First-principles data

r²SCAN run on V5S8 (space group C2/m) finished: theoretical Eg = 0.21 eV